{"formula": "single In adatom at a close-packed step on vicinal Ni(100)", "xc": "transition-state theory on r²SCAN+rVV10 with RPBE's prefactor", "remark": "this method missed its lab check on barriers", "jump rate per path over the step edge to the lower terrace at 25 °C [s⁻¹]": 140, "jump rate per path over the step edge to the lower terrace at 100 °C [s⁻¹]": 15000, "jump rate per path over the step edge to the lower terrace at 250 °C [s⁻¹]": 3.2e+06, "jump rate per path over the step edge to the lower terrace at 400 °C [s⁻¹]": 6.3e+07}
{"formula": "splitting of chemisorbed HCHO into adsorbed HCO and a hydrogen adatom on Al-terminated NiAl(100)", "xc": "rev-vdW-DF2", "TS C···H distance (bond cleavage) [Å]": 1.79, "TS imaginary mode frequency with a frozen slab (absolute value) [cm⁻¹]": 574, "Q_ads^TS (Bader, net) [e]": -1.68, "zero-point energy correction to the forward activation energy [eV]": -0.16}
{"formula": "titanium diboride (TiB2)", "sg": "P6/mmm, hexagonal", "case": "F bound to the B vacancy, 3 Ti and 4 B around the F atom, energy to form the vacancy counted, F2 gas as the F source, removed B placed in a pure B reservoir", "xc": "RPBE on rescaled r²SCAN geometries", "remark": "not checked against measurements", "solution energy E_sol excluding zero-point energy [eV]": 3.88, "ΔE_sol (with r2SCAN ZPE correction) [eV]": 3.94}
{"formula": "(110) ZnF2", "case": "reaction Zn* + 2 F* + NMe3(g) → Zn vacancy + ZnF2(NMe3)(g) at a top Zn atom (originally bonded to 5 F), lateral cell area of 1.65 nm²", "xc": "rev-vdW-DF2//r²SCAN+rVV10", "remark": "not checked against measurements", "energy change of the overall reaction per etched atom [eV]": 2.14}
{"formula": "In2O3 (Ia-3) with Hf on 1.56% of the In sites (4.8×10²⁰ cm⁻³)", "case": "periodic array of neutral dopants, site beside 6 O, at the undoped r2SCAN lattice, site symmetry 2, no spin-orbit coupling", "xc": "DFT-r2SCAN", "remark": "not checked against measurements; another form is close in energy, and other methods may prefer it", "doping shift ΔE_v of the lowest-energy component of the split VB edge [eV]": -0.153, "spectral weight carried by the lowest component of the split valence band maximum [%]": 10, "doping-induced shift of the second-lowest VBM-derived level [eV]": -0.011, "share of the valence-band-edge spectral weight in the second-lowest split level [%]": 87}
{"formula": "trinickel silicide (Ni3Si)", "sg": "Pm-3m, cubic", "case": "zinc in an interstitial position", "xc": "optB86b-vdW on r²SCAN geometries", "remark": "not checked against measurements; it pushes an atom of Ni off its site", "dissolution energy of Zn, referenced to bulk Zn [eV]": 3.54}
{"formula": "otherwise hydrogen-covered silicon (110) face", "case": "band of the Si-H stretch of SiH bonded to Ge and two Si (one mode per cell) beside the reacting site before the step SiH2Cl2(g) → SiH2Cl* + Cl* (at two bonded surface atoms (bare Si and bare Ge)), lateral cell size 1.3 nm²", "xc": "DFT-PBEsol", "ν̃_harm [cm⁻¹]": 2064}
{"formula": "indium monophosphide (InP)", "case": "indium-on-phosphorus antisite, net charge +4 e", "xc": "DFT-r2SCAN", "remark": "such values missed their lab check, which had only other elements; one k-point can split like atoms by about 0.3 eV", "In 3d E_B(defective) − E_B(pristine) in the initial-state picture for an atom 0.9 Å from the defect centre [eV]": 2.05, "initial-state In 3d core-level binding-energy shift relative to the perfect crystal, averaged over 3 atoms 2.9 Å from the defect center [eV]": 1.47, "initial-state P 2p core-level binding-energy shift relative to the perfect crystal, averaged over 3 atoms 3.5 Å from the defect center [eV]": 1.29, "In 3d E_B(defective) − E_B(pristine) in the initial-state picture for an atom 4.0 Å from the defect centre [eV]": 1.43, "initial-state In 3d core-level binding-energy shift relative to the perfect crystal, averaged over 3 atoms 4.3 Å from the defect center [eV]": 1.02, "initial-state P 2p core-level binding-energy shift relative to the perfect crystal, averaged over 2 atoms 4.4 Å from the defect center [eV]": 1.04}
{"formula": "reaction Ir(C2H4)2(Cp)* → Ir(C2H4)2* + (Cp)* on Ir(211) precovered with 1.6 (Cp) per nm²", "case": "simulation cell of 1.82 nm² in the surface plane", "xc": "harmonic transition-state theory on RPBE//rev-vdW-DF2", "remark": "the barrier may be too high, as the path starts above the reactants' lowest state; the saddle has no imaginary mode on a rigid slab; may be too fast, as any rise to the separated fragments isn't counted", "log10 of the unblocked reaction probability per gas-surface encounter at 300 °C (no blocking by the layer)": -13.6}
{"formula": "Au_4 cluster on β-Si3N4(10-10) with 4.5 NH2 and 4.5 NH groups per nm²", "case": "most stable configuration found, no reaction with the surface", "xc": "rev-vdW-DF2", "remark": "the same calculation in r2SCAN+rVV10 missed its lab check; may include a change of the surface itself", "cluster binding energy per atom vs. separated adatoms on the surface (positive = bound) [eV]": 1.33, "dissociation energy for loss of one atom as an isolated adatom [eV]": 2.03, "E_form per atom (vs. bulk metal) [eV]": 0.87, "energy released per atom on forming the adsorbed cluster from free gas-phase atoms (positive if exothermic) [eV]": 2.50, "binding energy relative to separate adsorbed clusters of 2 and 2 atoms (positive if bound) [eV]": 0.16}
{"formula": "hydroxyl-terminated α-Al2O3(0001) (15.3 μ-OH/nm²)", "case": "band of the O-H stretch of OH bonded to two Al (one mode per cell) at the reacting site after the step O-H* + O-Hf(OH)3* → (O)2Hf(OH)2* + H2O (earlier: HfCl4 binds at O-H and loses Cl as HCl, then H2O replaces the grafted group's Cl with OH, releasing HCl (three times)), lateral cell size 1.4 nm²", "xc": "rev-vdW-DF2", "remark": "not checked against measurements; the product may have lower forms", "surface-normal component of the infrared intensity per cell [km/mol]": 7.3}
{"formula": "hydroxylated (0001) surface of wurtzite ZnO, with bridging OH at 5.6 nm⁻²", "case": "etch step *Zn + *OH + HF(g) + H2O(g) → *Zn-F + H2O(g) + H2O(g) (HF turning OH into H2O, with H2O as the proton's relay), periodic slab with a lateral area of 1.08 nm²", "xc": "rev-vdW-DF2//r²SCAN+rVV10", "remark": "not checked against measurements; a better way to the gas may need less; other bonds change too; the polar slab has an unscreened field", "energy required to desorb both gaseous products [eV]": 2.37}
{"formula": "aluminium nitride (AlN)", "case": "pair made of a scandium-on-aluminum substitution and a titanium-on-aluminum substitution, charge -1, spin 1, about Cs symmetry, nucleus: Sc with 4 N at 2.05 to 2.09 Å, part of the defect, 2.85 Å from the atom with the most spin", "xc": "DFT-HSE06", "remark": "transition-metal guests' couplings missed their lab check; the orbital term is left out, and may be large", "isotropic ⁴⁵Sc hyperfine coupling constant A_iso [MHz]": -7.31, "axial ⁴⁵Sc HFC parameter b (A_∥ = A_iso + 2b) [MHz]": 4.46}
{"formula": "gaseous RhS2", "case": "name: rhodium disulfide", "xc": "binary-encounter-Bethe (BEB) theory on G0W0 levels//ωB97X-D3(BJ)", "remark": "not checked against measurements; a ground state's spin is unsure; a species has a lower, rearranged form", "total electron impact ionisation cross-section at 70 eV [Å²]": 14.0, "total electron impact ionisation cross-section at 100 eV [Å²]": 13.3, "total electron impact ionisation cross-section at 200 eV [Å²]": 10.4, "total electron impact ionisation cross-section at 500 eV [Å²]": 6.02, "total electron impact ionisation cross-section at 1000 eV [Å²]": 3.63}
{"formula": "F loss from HfF3* to give HfF2* and F* on the Si-terminated (210) facet of HfSi (axis convention b < c < a)", "xc": "harmonic transition-state theory on RPBE//rev-vdW-DF2", "log10 k_f(200 °C) in s⁻¹": 0.5, "log10 k_f(300 °C) in s⁻¹": 2.7, "log10 k_f(400 °C) in s⁻¹": 4.2, "300 °C reverse rate constant per site at unit coverages, log10(k/s⁻¹)": 10.1}
{"formula": "regular In–O bond near the Al2O3/cation-terminated In0.5Ga0.5As(001) interface", "case": "0.5 Å into the amorphous Al2O3 from interface 1, the upper cation-terminated (001) face of In0.5Ga0.5As against Al2O3, total charge 0, reaction: In-O + H2O → In-OH + H-O", "xc": "r²SCAN+rVV10", "remark": "one path at one site in one model; not checked against measurements", "relative energy of the initial state (zero: separated neutral site and H2O gas molecule) [eV]": 0.12, "energy of the transition state with respect to the neutral site plus free H2O [eV]": 0.59}